Computed values

Formula; Case; Functional; Remark; Binding energy (positive if bound) relative to interstitial F 5.4 Å into the amorphous SiO2 (Fermi level at the VBM of amorphous InGaZnO4) [eV]; Binding energy (positive if bound) relative to interstitial F 5.4 Å into the amorphous SiO2 (Fermi level at mid-gap of amorphous InGaZnO4) [eV]; Binding energy (positive if bound) relative to interstitial F 5.4 Å into the amorphous SiO2 (Fermi level at the CBM of amorphous InGaZnO4) [eV]
defect complex of an oxygen vacancy and an added fluorine atom near the a-SiO2/a-InGaZnO4 heterointerface (model 2); depth in a-InGaZnO4 = 0.5 Å, relative to interface 1; HSE; "one site in one model; includes a wider rearrangement of the stack; a lower structure may be missing; not checked against measurements"; 1.78; 3.09; 3.75